With PBE, we obtain for HfSnO4 (P21/m, monoclinic) an E_f of -2.44 eV/atom. Calculations on a (11-20) slab of NbMoN2 (P-6m2, hexagonal) (4.4 Å thick film) with PBEsol yield an E_vac − E_F of 4.09 eV. With r²SCAN+rVV10, we obtain for a neutral H_i center in MgNiO2 (C2/m, monoclinic) (24-site supercell) a M_tot per cell of 11 Bohr magnetons and a largest on-site spin moment of 1.669 Bohr magnetons. Calculations on Au3Bi3In2Sn (P3m1, trigonal) with PBE+D3(BJ) yield a mean atomic volume of 26.3 Å³ per atom.